Calculations on a film, in (110) orientation, of CdSiSb2 (thickness: approx. 9 Å, indexing: ordered cell, substitution: As for outermost Sb) with PBEsol yield a calculated minimum direct energy gap of 0.518 eV.